LiAsSe2 (space group No. 12) was studied in PET-MAD-S 1.6 (machine-learned potential) (remark: without LO-TO splitting), where its maximum zone-center phonon frequency (no LO-TO splitting) equals 281 cm^-1.